DFT results

We ran r²SCAN+rVV10 on HgPb4 [R-3m, #166] and found that its calculated E_g is 0.00 eV.
When MoN2 [P-6m2, #187] is calculated with r²SCAN, the calculated E_g is 1.04 eV.
When Pd8Pt7TiF48 [R-3, #148] is calculated with r²SCAN0, the calculated E_g is 4.67 eV.
We ran HSE06 with spin-orbit coupling on Pb2O3 [P2_1/c, #14] and found that its calculated E_g is 1.97 eV.